| formula | system | functional | remark | result |
|---|---|---|---|---|
| gaseous MnBr(CO)4 | name: bromotetracarbonylmanganese | PBE0-D3(BJ)//ωB97X-D3(BJ) | not checked against measurements; the double hybrid and the other functionals disagree | ionization energy without geometry relaxation 8.79 eV |
| gaseous BuPO3H2 | name: butylphosphonic acid | ωB97M-V//ωB97X-D3(BJ) | - | ionization energy without geometry relaxation 10.68 eV |
| gaseous FeCl2(CO) | name: carbonyldichloroiron | PBE0-D3(BJ)//ωB97X-D3(BJ) | not checked against measurements | ionization energy without geometry relaxation 9.60 eV; ionization energy (adiabatic) 9.41 eV; VEA 1.55 eV; adiabatic electron affinity (EA_a) 2.44 eV; negative-ion vertical detachment energy 3.06 eV |
| gaseous Pd(CO)3 | name: tricarbonylpalladium | ωB97M-V//ωB97X-D3(BJ) | not checked against measurements | ionization energy without geometry relaxation 9.05 eV; ionization energy (adiabatic) 8.14 eV; VEA 0.49 eV; adiabatic electron affinity (EA_a) 0.60 eV; negative-ion vertical detachment energy 0.77 eV |
| gaseous SiH2(NHtBu)2 | name: bis(tert-butylamino)silane (BTBAS) | r2SCAN-D4//ωB97X-D3(BJ) | not checked against measurements | ionization energy without geometry relaxation 7.75 eV; ionization energy (adiabatic) 7.57 eV |
| gaseous PtF4 | name: platinum tetrafluoride | B2GP-PLYP-D3(BJ)//ωB97X-D3(BJ) | not checked against measurements | ionization energy without geometry relaxation 12.48 eV; ionization energy (adiabatic) 12.41 eV; VEA 4.98 eV; adiabatic electron affinity (EA_a) 5.26 eV; negative-ion vertical detachment energy 5.54 eV |
| gaseous SiHCl2I | name: dichloroiodosilane | B2GP-PLYP-D3(BJ)//ωB97X-D3(BJ) | - | ionization energy without geometry relaxation 10.05 eV; ionization energy (adiabatic) 9.70 eV |
| gaseous IrOI | name: iodooxoiridium | r2SCAN-D4//ωB97X-D3(BJ) | not checked against measurements; a ground state's spin is unsure | ionization energy without geometry relaxation 9.17 eV; ionization energy (adiabatic) 9.06 eV; adiabatic electron affinity (EA_a) 2.64 eV |
| gaseous MgCl(SMe) | name: chloro(methanethiolato)magnesium | B2GP-PLYP-D3(BJ)//ωB97X-D3(BJ) | not checked against measurements | ionization energy without geometry relaxation 9.01 eV; ionization energy (adiabatic) 8.76 eV; VEA 0.26 eV; adiabatic electron affinity (EA_a) 0.97 eV; negative-ion vertical detachment energy 1.65 eV |
| gaseous HfHCl3 | name: trichlorohydridohafnium | r2SCAN-D4//ωB97X-D3(BJ) | not checked against measurements | ionization energy without geometry relaxation 11.23 eV; ionization energy (adiabatic) 10.43 eV; VEA 0.57 eV; adiabatic electron affinity (EA_a) 0.99 eV; negative-ion vertical detachment energy 1.96 eV |
| gaseous BOCl2 | name: dichlorooxoboron | r2SCAN-D4//ωB97X-D3(BJ) | not checked against measurements; not a one-electron transition, so may not be a spectrum's first strong band | ionization energy without geometry relaxation 11.83 eV |
| gaseous Co(C2H4) | name: (ethylene)cobalt | PBE0-D3(BJ)//ωB97X-D3(BJ) | not checked against measurements; the double hybrid and the other functionals disagree; a ground state's spin is unsure | ionization energy without geometry relaxation 6.07 eV |
| gaseous InHCl2 | name: dichlorohydridoindium | CCSD(T)//ωB97X-D3(BJ) | not checked against measurements | ionization energy without geometry relaxation 11.41 eV; ionization energy (adiabatic) 10.62 eV; VEA 0.44 eV; adiabatic electron affinity (EA_a) 1.70 eV; negative-ion vertical detachment energy 2.74 eV |
| gaseous GeEt3Cl | name: chlorotriethylgermane | r2SCAN-D4//ωB97X-D3(BJ) | not checked against measurements | ionization energy without geometry relaxation 9.11 eV; ionization energy (adiabatic) 8.52 eV |
| gaseous TaOF3 | name: trifluorooxotantalum | ωB97M-V//ωB97X-D3(BJ) | not checked against measurements | ionization energy without geometry relaxation 12.70 eV; ionization energy (adiabatic) 11.81 eV; adiabatic electron affinity (EA_a) 0.96 eV; negative-ion vertical detachment energy 2.34 eV |
| gaseous MoCp2Br | name: bromobis(cyclopentadienyl)molybdenum | B2GP-PLYP-D3(BJ)//ωB97X-D3(BJ) | not checked against measurements | ionization energy without geometry relaxation 6.32 eV; VEA 0.91 eV; adiabatic electron affinity (EA_a) 1.27 eV; negative-ion vertical detachment energy 1.54 eV |
| gaseous TeCl4 | name: tellurium tetrachloride | B2GP-PLYP-D3(BJ)//ωB97X-D3(BJ) | not checked against measurements | ionization energy without geometry relaxation 10.37 eV; ionization energy (adiabatic) 9.97 eV; VEA 1.74 eV; negative-ion vertical detachment energy 4.43 eV |
| gaseous nPrCHO | name: butanal | CCSD(T)//ωB97X-D3(BJ) | - | ionization energy without geometry relaxation 10.03 eV; ionization energy (adiabatic) 9.83 eV |
| gaseous SiMe2(SH) | name: dimethyl(sulfanyl)silicon | CCSD(T)//ωB97X-D3(BJ) | not checked against measurements | ionization energy without geometry relaxation 7.37 eV; ionization energy (adiabatic) 6.31 eV; VEA 0.68 eV; adiabatic electron affinity (EA_a) 1.46 eV; negative-ion vertical detachment energy 2.16 eV |
| gaseous ZnCl2(NH3) | name: amminedichlorozinc | r2SCAN-D4//ωB97X-D3(BJ) | not checked against measurements | ionization energy without geometry relaxation 10.01 eV; ionization energy (adiabatic) 9.68 eV; VEA 0.26 eV; adiabatic electron affinity (EA_a) 0.54 eV; negative-ion vertical detachment energy 1.86 eV |
| gaseous RuH2(CO) | name: carbonyldihydridoruthenium | r2SCAN-D4//ωB97X-D3(BJ) | not checked against measurements | ionization energy without geometry relaxation 8.61 eV; VEA 0.61 eV; adiabatic electron affinity (EA_a) 1.03 eV; negative-ion vertical detachment energy 2.40 eV |
| gaseous As(CF3)3 | name: tris(trifluoromethyl)arsine | ωB97M-V//ωB97X-D3(BJ) | - | ionization energy without geometry relaxation 11.30 eV; ionization energy (adiabatic) 10.48 eV |
| gaseous AsOF | name: fluorooxoarsenic | r2SCAN-D4//ωB97X-D3(BJ) | not checked against measurements | ionization energy without geometry relaxation 11.53 eV; ionization energy (adiabatic) 11.21 eV; VEA 1.13 eV; adiabatic electron affinity (EA_a) 1.39 eV; negative-ion vertical detachment energy 1.52 eV |
| gaseous SbO(OH) | name: hydroxooxoantimony | CCSD(T)//ωB97X-D3(BJ) | not checked against measurements | ionization energy without geometry relaxation 10.24 eV; ionization energy (adiabatic) 9.90 eV; VEA 1.01 eV; adiabatic electron affinity (EA_a) 1.27 eV; negative-ion vertical detachment energy 1.32 eV |